{"compound": "PbGe2C3", "space_group": "P3m1", "method": "PET-OMat-S (machine-learned potential)", "arithmetic mean of the Voigt and Reuss shear moduli [GPa]": 94.82, "VRH Young's modulus [GPa]": 229.1, "single-crystal elastic constant C11 [GPa]": 266.7, "single-crystal elastic constant C12 [GPa]": 61.19, "single-crystal elastic constant C13 [GPa]": 53.92, "single-crystal elastic constant C33 [GPa]": 308.2}
{"compound": "TaGe", "space_group": "P63/mmc", "method": "r2SCAN meta-GGA", "arithmetic mean of the Voigt and Reuss shear moduli [GPa]": 21.76, "VRH Young's modulus [GPa]": 61.68}
{"compound": "cubic AgCo3", "space_group": "Pm-3m", "method": "MACE-MPA-0 (machine-learned potential)", "arithmetic mean of the Voigt and Reuss shear moduli [GPa]": 73.41, "VRH Young's modulus [GPa]": 192.2, "single-crystal elastic constant C11 [GPa]": 222.4, "single-crystal elastic constant C12 [GPa]": 139.9, "single-crystal elastic constant C44 [GPa]": 108.0, "ν_H": 0.309}
{"compound": "Pb2SnTiO6", "space_group": "P4/mmm", "method": "SevenNet-l3i5 (machine-learned potential)", "arithmetic mean of the Voigt and Reuss shear moduli [GPa]": 80.81, "VRH Young's modulus [GPa]": 206.7, "single-crystal elastic constant C11 [GPa]": 269.2, "single-crystal elastic constant C12 [GPa]": 106.1, "single-crystal elastic constant C13 [GPa]": 98.69, "single-crystal elastic constant C33 [GPa]": 258.1}
{"compound": "trigonal In4GaAlN6", "space_group": "P3m1", "method": "GFN1-xTB (tight binding)", "arithmetic mean of the Voigt and Reuss shear moduli [GPa]": 32.10, "VRH Young's modulus [GPa]": 85.27, "single-crystal elastic constant C11 [GPa]": 125.3, "single-crystal elastic constant C12 [GPa]": 58.75, "single-crystal elastic constant C13 [GPa]": 57.10, "single-crystal elastic constant C33 [GPa]": 150.7}
{"compound": "tetragonal Ni2V2N", "space_group": "P4/mmm", "method": "SevenNet-0 (machine-learned potential)", "arithmetic mean of the Voigt and Reuss shear moduli [GPa]": 79.48, "VRH Young's modulus [GPa]": 212.9, "single-crystal elastic constant C11 [GPa]": 464.4, "single-crystal elastic constant C12 [GPa]": 174.4, "single-crystal elastic constant C13 [GPa]": 109.7, "single-crystal elastic constant C33 [GPa]": 324.8}
{"compound": "GaAs", "space_group": "P63/mmc", "method": "PET-MAD-S 1.6 (machine-learned potential)", "arithmetic mean of the Voigt and Reuss shear moduli [GPa]": 14.07, "VRH Young's modulus [GPa]": 39.98, "total energy per atom referenced to the zinc-blende (B3) structure [meV per atom]": 450.1, "ν_H": 0.421, "aggregate compressional wave velocity V_P [km s⁻¹]": 4.052, "transverse wave speed c_T in a polycrystalline solid [km s⁻¹]": 1.499, "observed": "GaAs (F-43m): shear modulus = 47 GPa (polycrystal, 298 K), Young's modulus = 117 GPa, Poisson's ratio = 0.24, transverse speed of sound = 3.35 km/s (single crystal, 300 K, piezoelectrically active shear mode); GaAs (cubic, F-43m): longitudinal speed of sound = 5.2 km/s"}
{"compound": "rhombohedral Cd4ZnSe4Te", "space_group": "R3m", "method": "MACE-MPA-0+D3(BJ) (machine-learned potential)", "arithmetic mean of the Voigt and Reuss shear moduli [GPa]": 12.29, "VRH Young's modulus [GPa]": 33.78, "single-crystal elastic constant C11 [GPa]": 64.67, "single-crystal elastic constant C12 [GPa]": 35.30, "single-crystal elastic constant C13 [GPa]": 31.73, "single-crystal elastic constant C33 [GPa]": 75.91}